Computed values

Si-O cleavage by aqueous HF/H3PO4 in a Si(OSiH3)2(OH)-OSiH3 cluster representing SiO2, explicit solvation by 3 extra waters, 1 molar etchant in preassociated form, associative channel by ωB97M-V/SMD//B3LYP-D4 (remark: this method missed its lab check) -> Gibbs energy of the first intermediate relative to the separated reactants (adduct, 25 °C) 41.0 kJ/mol
In–P bond cleavage in In(OH)2(H2O)-PH2 (a cluster model of InP) by HBr in aqueous solution, route starting with metal binding of the new group, in 1 M pre-associated etchant with 3 extra explicit solvent waters by ωB97M-V/C-PCM//B3LYP-D4 (remark: this method missed its lab check; includes the metal's uptake of water; the metal may hold too few waters) -> Gibbs energy of the first intermediate relative to the separated reactants (with the bond whole and a new group other than water on the metal, 25 °C) -93.3 kJ/mol, Gibbs energy of the second transition state relative to the separated reactants (3 H transfers, 25 °C) 9.7 kJ/mol, Gibbs energy of the second intermediate relative to the separated reactants (with the bond whole and a new group other than water on the metal, 25 °C) -51.9 kJ/mol